Calculations on LaAlTa2S8 [Cm, no. 8] with PBE yield an average of the 5 shortest interatomic distances from the Al site of 2.352 angstrom.